Computed values

With LAK, we obtain for rhombohedral Cd3 Pb1 Se1 Te3 [R3m, #160] a hole conductivity effective mass (directional harmonic mean) of 1.653 m_e.
Calculations on MgGaSiN3 [Cc] (+2% biaxial strain in the (001) plane) with PBEsol yield a hole conductivity effective mass (directional harmonic mean) of 1.303 m_e, a strain energy of 10.07 meV/atom and a mean in-plane normal stress in the tension-positive convention of 7.308 GPa.
Calculations on tetragonal Be3 Cd2 O5 [I-4m2, #119] with HSE06 (remark: doubtful) yield a hole conductivity effective mass (directional harmonic mean) of 0.925 m_e.
Calculations on orthorhombic C1 Se2 [Pnma, #62] with MGGAC yield a hole conductivity effective mass (directional harmonic mean) of 1.715 m_e.
Calculations on monoclinic Br6 Cd2 Sr1 [C2/m, #12] with PBEsol yield a hole conductivity effective mass (directional harmonic mean) of 1.644 m_e.
With r²SCAN, we obtain for orthorhombic Br1 F3 Pd1 Tl2 [Amm2, #38] (remark: doubtful) a hole conductivity effective mass (directional harmonic mean) of 2.346 m_e.
With PBEsol, we obtain for trigonal Mg3 S2 Se4 Zn3 [P3m1, #156] a hole conductivity effective mass (directional harmonic mean) of 0.394 m_e, a VRH shear modulus G of 20.90 GPa, a Young's modulus (Voigt–Reuss–Hill average) of 56.12 GPa, a single-crystal elastic constant C11 of 90.58 GPa and a single-crystal elastic constant C12 of 47.55 GPa.
With r²SCAN, we obtain for monoclinic Ag2 Hf1 S8 Y2 Zr1 [C2/m, #12] a hole conductivity effective mass (directional harmonic mean) of 0.441 m_e.
Calculations on orthorhombic Cl1 N3 [Cmc21, #36] (at 1 GPa) with r²SCAN+D3(BJ) yield a hole conductivity effective mass (directional harmonic mean) of 6.869 m_e.
With PBEsol, we obtain for CoIn2TiO6 [R3] (remark: doubtful: the gap is so narrow that the bands may be inverted) a hole conductivity effective mass (directional harmonic mean) of 4.523 m_e.
With HLE16, we obtain for rhombohedral Br6 I1 Rb1 [R-3m, #166] a hole conductivity effective mass (directional harmonic mean) of 0.220 m_e and a median of the energy distribution of optical transitions of 1.327 eV.
With r²SCAN, we obtain for Ga4AlAsP4 [Imm2] (+2.25% shear strain between [100] and [010]) a hole conductivity effective mass (directional harmonic mean) of 0.250 m_e, a strain energy of 1.251 meV/atom and a shearing stress (τ) of 0.865 GPa.
With rev-vdW-DF2, we obtain for trigonal S5 Sn3 Te1 [P31m, #157] (remark: doubtful) a hole conductivity effective mass (directional harmonic mean) of 1.006 m_e.
With r²SCAN+D3(BJ), we obtain for Sc2Bi2Sb2Te9 [Cm] (at 1 GPa) a hole conductivity effective mass (directional harmonic mean) of 0.216 m_e.
Calculations on monoclinic Br4 Ca1 Sn1 [C2/m, #12] with rev-vdW-DF2 yield a hole conductivity effective mass (directional harmonic mean) of 0.713 m_e, a VRH shear modulus G of 8.23 GPa, a Young's modulus (Voigt–Reuss–Hill average) of 21.06 GPa and a Hill-averaged Poisson ratio of 0.279.
Calculations on RuAsTe [P21] with PBEsol yield a hole conductivity effective mass (directional harmonic mean) of 0.746 m_e.
Calculations on orthorhombic Ba3 O9 Ti2 Zr1 [Amm2, #38] (at 3 GPa) with PBEsol (remark: doubtful) yield a hole conductivity effective mass (directional harmonic mean) of 1.329 m_e.
Calculations on trigonal Ag1 Ga1 O2 [P3m1, #156] with MGGAC yield a hole conductivity effective mass (directional harmonic mean) of 2.891 m_e.
Calculations on triclinic Br6 Ga1 K1 [P1, #1] (-3% uniaxial strain along [001], other dimensions held) with LDA (remark: doubtful) yield a hole conductivity effective mass (directional harmonic mean) of 2.556 m_e.
With PBEsol, we obtain for In4Al3P4As3 [R3m] (at 1 GPa) a hole conductivity effective mass (directional harmonic mean) of 0.221 m_e.
With LDA (VWN), we obtain for cubic Xe [Im-3m, #229] (remark: doubtful) a hole conductivity effective mass (directional harmonic mean) of 1.962 m_e.
Calculations on rhombohedral Cd1 Se7 Zn6 [R3m, #160] (+1.5% biaxial strain in the (0001) plane) with PBEsol yield a hole conductivity effective mass (directional harmonic mean) of 0.322 m_e, a strain energy of 3.791 meV/atom and a mean in-plane normal stress in the tension-positive convention of 1.720 GPa.
Calculations on tetragonal Al1 Cu2 Ga1 S4 [I-4, #82] (-1.5% uniaxial strain along [110]) with r²SCAN yield a hole conductivity effective mass (directional harmonic mean) of 0.665 m_e, a strain energy of 1.449 meV/atom and a uniaxial tensile stress (negative in compression) of -1.581 GPa.
Calculations on tetragonal C1 S2 [P42/mnm, #136] (at 4 GPa) with r²SCAN+rVV10 (remark: doubtful) yield a hole conductivity effective mass (directional harmonic mean) of 0.638 m_e.